When an Au-for-Ga substitution in zincblende gallium monophosphide (charge +1, spin 3/2, about Td symmetry) is calculated with DFT-HSE06 (remark: the ground state is unsure), the spin population summed over all Au atoms is 0.50 electrons, the spin population summed over all Ga atoms is 0.27 electrons and the spin population summed over all P atoms is 2.23 electrons. We ran DFT-HSE06 on Au on Si's site next to Te on Si's site in diamond cubic Si (Fd-3m) (charge 0, spin 1/2, about Cs symmetry) and found that its spin population summed over all Au atoms is 0.19 electrons, its spin population summed over all Si atoms is 0.80 electrons and its spin population summed over all Te atoms is 0.01 electrons. When an Au-for-Ga substitution in β-gallium sesquioxide (charge -1, spin 1/2, on the Ga site with 6 O at a mean 2.00 Å, about C1 symmetry) is calculated with DFT-HSE06, the spin population summed over all Au atoms is 0.58 electrons, the spin population summed over all Ga atoms is 0.01 electrons and the spin population summed over all O atoms is 0.41 electrons. We ran DFT-HSE06 on an Au-for-Si substitution in zincblende SiGe (an ordered alloy, charge 0, spin 1/2, about Cs symmetry) (remark: not the lowest state that a search found; the ground state is unsure; sensitive to the k-mesh) and found that its spin population summed over all Au atoms is 0.17 electrons, its spin population summed over all Ge atoms is 0.57 electrons and its spin population summed over all Si atoms is 0.27 electrons.